Computed values

At the HSE06-D3(BJ)//r2SCAN+rVV10 level, the etch step F2(g) → F (on a further Si and a further Si) + F (on a further Si), with the surface's Si-Si parted (the first reaction of F2 near the Sn-Si back bond of (*Si)SnF3; once the site has reacted with 2 F2; Sn in place of the reacting Si atom) on Si(100)(2×1) with two F atoms per dimer (one on each Si) (in-plane cell area of 1.18 nm²) (remark: not checked against measurements) shows an E_ads of the reactant (negative if bound) of -0.04 eV and a reaction energy from separated reactants to product of -5.43 eV.
At the rev-vdW-DF2//r2SCAN+rVV10 level, the reaction SnH4(g) + H* → SnH3* + H2(g) (exchange with a surface group; the two bonds swap partners) at a surface Ge atom next to Si on hydrogen-terminated Si(001)-2×1 surface (surface supercell of 2.36 nm²) (remark: not checked against measurements) shows a reactant adsorption energy (negative if bound) of -0.22 eV, a net reaction energy including product desorption, from separated reactants to separated products of -0.69 eV, a reaction energy ΔE, separated reactants → adsorbed products (before desorption) of -0.71 eV and a desorption energy of the volatile product of 0.03 eV.
At the rev-vdW-DF2//r2SCAN+rVV10 level, the etch step HCl(g) → Cl (on 1 Ga) + H (on 1 As) (HCl splitting its H-Cl bond, starting over Ga and As) on adsorbate-free In0.5Ga0.5As(110) (in-plane cell area of 1.46 nm²) (remark: not checked against measurements; the alloy is an ordered stand-in) shows an E_ads of the reactant (negative if bound) of -0.43 eV, a reaction energy from separated reactants to product of -0.99 eV and an energy of the same dissociation (from the separated reactants to its lowest product found, which may be bonded otherwise than in the equation) of -1.16 eV.
According to HSE06-D3(BJ)//r2SCAN+rVV10 with a ωB97M-V cluster correction, the reaction Ga(CH3)3(g) → Ga(CH3)2* + CH3* (dissociative adsorption) at the two atoms of one dimer (bare Ge and bare Ge) on otherwise hydrogen-terminated Ge(001) 2x1 surface (surface supercell of 2.56 nm²) (remark: not checked against measurements) has a reactant adsorption energy (negative if bound) of -0.74 eV and a reaction energy relative to the separated reactants of -2.30 eV.
At the RPBE//r2SCAN+rVV10 level, the etch step (*NH)2(*O)SiF + H2O(g) → (*NH)(*O)SiF(OH) + *NH2 (H2O breaking the Si-N back bond; NH in place of two of the site's O neighbours) on α-cristobalite SiO2(101) with 4.9 ≡Si-OH per nm² (one OH per surface Si bearing it) (cell area 1.63 nm²) (remark: not checked against measurements) shows a reactant adsorption energy before reaction (negative means binding) of -0.33 eV and a reaction energy from the separated reactants to the product of 0.73 eV.
According to rev-vdW-DF2//r2SCAN+rVV10, the reaction O-H* + Sn(iPr)(NMe2)3 → O-Sn(iPr)(NMe2)2* + HNMe2 (first ligand exchange) on bixbyite In2O3(111) with a bridging hydroxyl coverage of 3.4 OH/nm² (surface supercell of 1.78 nm²) (remark: not checked against measurements) has a reactant adsorption energy (negative if bound) of -1.40 eV, a net reaction energy including product desorption, from separated reactants to separated products of -0.72 eV, a ΔE_rxn from the separated reactants to the separated products, at the most favourable site found of -1.59 eV, a reaction energy ΔE, separated reactants → adsorbed products (before desorption) of -1.43 eV and a desorption energy of the volatile product of 0.71 eV.
According to r2SCAN+rVV10, the etch step (*N)2(*NH)Si(OH) + HCl(g) → (*N)2(*NH)SiCl + H2O(g) (HCl replacing OH) on (0001) face of beta-Si3N4 carrying 6.0 OH and 6.0 NH groups per square nanometer (in-plane cell area of 1.50 nm²) (remark: not checked against measurements; the surface is metastable, as it has a lower form) has an E_ads of the reactant (negative if bound) of -0.37 eV, a reaction energy ΔEr (free reactants → free products) of 0.33 eV, an energy of the adsorbed products relative to the separated reactants of -0.16 eV and an E_des of the gaseous product of 0.49 eV.
At the rev-vdW-DF2//r2SCAN+rVV10 level, the reaction Si2H6(g) → SiH3* + SiH3* (dissociative adsorption; SiH3 goes to the C atom and SiH3 to the Si atom) at an atom of a step's edge and a top atom bonded to it (bare C and bare Si) on otherwise H-passivated 4H-SiC(0001) surface with bilayer-high steps (surface supercell of 2.62 nm²) (remark: not checked against measurements) shows a reactant adsorption energy (negative if bound) of -0.65 eV and a reaction energy relative to the separated reactants of -2.47 eV.
At the r2SCAN+rVV10 level, the reaction Al(CH3)3(g) → Al(CH3)2* + CH3* (dissociative adsorption; Al(CH3)2 goes to the Ga atom and CH3 to the As atom) at two top atoms that surface each other across a trough (bare Ga and bare As) on clean (110) face of GaAs (surface supercell of 1.35 nm²) (remark: not checked against measurements) shows a reactant adsorption energy (negative if bound) of -1.23 eV and a reaction energy relative to the separated reactants of -0.01 eV.
According to rev-vdW-DF2//r2SCAN+rVV10, the etch step NF3(g) → 2 F (each on 2 Rh) + F (on 3 Rh) + N (on 3 Rh) (NF3 breaking its N-F bond) on bare Rh(111) surface (cell area 0.99 nm²) (remark: not checked against measurements; its electronic state is in doubt; r2SCAN+rVV10's magnetism here may be an artefact) has a reactant adsorption energy before reaction (negative means binding) of -0.41 eV and a reaction energy from the separated reactants to the product of -6.12 eV.
According to r2SCAN+rVV10, the reaction O-H* + Ta(NMe2)5 → O-Ta(NMe2)4* + HNMe2 (first ligand exchange) on amorphous HfO2 with 6.7 OH per nm² (1.19 nm² cell) (remark: not checked against measurements; a more strongly bound state lies off this path; one patch of a glass that a learned potential made) has a reactant adsorption energy (negative if bound) of -1.35 eV.
At the rev-vdW-DF2//r2SCAN+rVV10 level, the reaction SiH2Cl2(g) → SiHCl2* + H* (dissociative adsorption; SiHCl2 goes to the Sn atom and H to the Si atom) at the two atoms of one dimer (bare Si and bare Sn) on clean Si(001) 2×1 (surface supercell of 2.36 nm²) (remark: not checked against measurements) shows a reactant adsorption energy (negative if bound) of -0.51 eV and a ΔE_rxn from the separated reactants to the product, at the most favourable site found of -1.53 eV.
At the ωB97M-V//r2SCAN+rVV10 level, the ligand transfer O* + SOCl2 → O-SOCl* + Cl*, which hands Cl to a top Zr atom (originally bonded to 6 O) on clean monoclinic ZrO2(-111) surface (cell area 1.33 nm²) (remark: not checked against measurements) shows a reactant adsorption energy before reaction (negative means binding) of -1.20 eV.
According to HSE06-D3(BJ)//r2SCAN+rVV10, the ligand transfer F* + Al(CH3)3 → CH3* + AlF(CH3)2, which hands CH3 to a top Ca atom (originally bonded to 7 F) on CaF2 (111) surface (cell area 1.52 nm²) (remark: not checked against measurements) has a reactant adsorption energy before reaction (negative means binding) of -1.66 eV.
At the HSE06-D3(BJ)//r2SCAN+rVV10 level, the reaction O-H* + SiH(NMe2)3 → O-SiH(NMe2)2* + HNMe2 (first ligand exchange) on wurtzite-phase ZnO(0001) ALD starting surface with 5.6 bridging hydroxyls (OH) per nm² (surface supercell of 1.08 nm²) (remark: not checked against measurements; the polar slab has an unscreened field) shows a reactant adsorption energy (negative if bound) of -1.36 eV, a net reaction energy including product desorption, from separated reactants to separated products of -0.12 eV, a ΔE_rxn from the separated reactants to the separated products, at the most favourable site found of -1.45 eV, a reaction energy ΔE, separated reactants → adsorbed products (before desorption) of -0.81 eV and a desorption energy of the volatile product of 0.69 eV.
At the rev-vdW-DF2//r2SCAN+rVV10 level, the reaction O-AlMe(OiPr)* + H2O → O-Al(OH)(OiPr)* + CH4 (co-reactant's ligand exchange; following O-H* + AlMe2(OiPr) → O-AlMe(OiPr)* + CH4; the grafted Al is bonded to one O and one OH of the surface) on hydroxylated (0001) surface of α-Al2O3 with a bridging OH density of 15.3 nm⁻² (surface supercell of 1.37 nm²) (remark: not checked against measurements) shows a reactant adsorption energy (negative if bound) of -0.77 eV, a net reaction energy including product desorption, from separated reactants to separated products of -1.48 eV, a reaction energy ΔE, separated reactants → adsorbed products (before desorption) of -1.69 eV and a desorption energy of the volatile product of 0.21 eV.
At the r2SCAN+rVV10 level, the reaction Ge2H6(g) → GeH3* + GeH3* (dissociative adsorption) at the two atoms of one dimer (bare Si and bare Si) on H-terminated Si(001)-(2×1) apart from the reaction site, with one subsurface Sb atom directly below the reaction site (surface supercell of 2.36 nm²) (remark: not checked against measurements) shows a reactant adsorption energy (negative if bound) of -0.41 eV and a reaction energy relative to the separated reactants of -1.70 eV.
At the r2SCAN+rVV10 level, the reaction O-Sn(NMe2)3* + H2O → O-Sn(NMe2)2(OH)* + HNMe2 (co-reactant's ligand exchange; following O-H* + Sn(NMe2)4 → O-Sn(NMe2)3* + HNMe2; the grafted Sn is bonded to two O of the surface) on a-InGaZnO4 with 6.9 OH/nm² (surface supercell of 1.16 nm²) (remark: not checked against measurements; one patch of a glass that a learned potential made) shows a reactant adsorption energy (negative if bound) of -0.85 eV, a net reaction energy including product desorption, from separated reactants to separated products of -0.32 eV, a ΔE_rxn from the separated reactants to the separated products, at the most favourable site found of -0.41 eV, a reaction energy ΔE, separated reactants → adsorbed products (before desorption) of -1.43 eV and a desorption energy of the volatile product of 1.12 eV.